First-principles data

formula & symmetry & system & method & calculated smallest direct gap [eV] \\
\hline
rhombohedral ZnCdSeTe & R3m, #160 & biaxially strained by -3.6% in the (10$\bar{1}$0) plane, cell otherwise fixed & HSE06+D3(BJ)-ATM & 1.690 \\
orthorhombic Ge$_{2}$N$_{2}$O & Cmc2$_{1}$, #36 & +3% [010] uniaxial strain, lateral dimensions fixed & GGA-PBE & 2.673 \\